{"compound": "SnTeS4", "system": "neutral Te vacancy in a sheet, 36-atom cell", "method": "DFT-PBEsol", "workfunction [eV]": 6.09}